Computed values

Crystal  Case  Theory  Remark  Result
InMe3 adsorbed on α-cristobalite SiO2(101) with 4.9 Cl per nm²  coverage 0.61 × 10¹⁴ cm⁻², molecular state  ωB97M-V//r2SCAN+rVV10  not checked against measurements  adsorption energy (negative if bound) -0.51 eV
hydroxylated monoclinic HfO2(-111) surface (2.3 terminal OH/nm², 2.3 bridging OH/nm²)  surface O atom (bonded to 3 Hf, and to Ti of the adsorbate; 1.3 Å below the adsorbate-free surface's top heavy atom) beside intact adsorbed Ti(OMe)4, coverage = 0.76/nm2  r2SCAN ΔSCF on r2SCAN+rVV10 geometries  its lab check passed, but had no case like this; a bond of the surface opens  core-level O 1s binding energy (from the vacuum level of the adsorbate-free surface, calibrated to one measured line) 535.69 eV; core-level O 1s binding-energy shift (relative to the substrate's own line) 0.49 eV; initial-state part of the O 1s shift (relative to the substrate's own line) 0.51 eV; final-state (screening) part of the O 1s shift (relative to the substrate's own line) -0.02 eV